At the LDA level, WTiS$_2$Se$_2$ (#187) shows a density of states within about 0.2 eV of the Fermi level of 0.415 states/eV per atom.
According to rVV10+SOC, AuTh (#63) (biaxially strained by +1.5% in the (001) plane, cell otherwise fixed) has a calculated band gap of 0.0 eV.